First-principles data

Crystal  Case  Method  Remark  Emission width at 0 K (electron capture at charge +5) [eV]
hexagonal GaN  Wᵢ defect, spin-polarized, total moment 1 μB at charge state +5 and 0 μB at charge state +4  DD-r2SCAN  an unsure charge correction; such values missed their lab check  0.43